tetragonal Sc₅IrGa₂ (space group I4/mmm) was studied in MACE-MPA-0 (machine-learned potential), where its shear modulus (VRH average) equals 26.86 GPa, its Young's modulus (Voigt–Reuss–Hill average) equals 73.12 GPa, its C11 equals 124.1 GPa, its C12 equals 59.99 GPa, its C13 equals 77.24 GPa and its C33 equals 112.9 GPa.
orthorhombic Mo₂C (+1.5% biaxial strain in the (100) plane, other dimensions held) was studied in r2SCAN (remark: doubtful), where its elastic strain energy equals 11.38 meV per atom.